diffusion of the pair of substitutional S and a vacancy on Ni sites along the (011) twin boundary in MnP-type NiSi; RPBE (remark: not checked against measurements); defect segregation energy with respect to bulk NiSi (negative = bound): -0.66 eV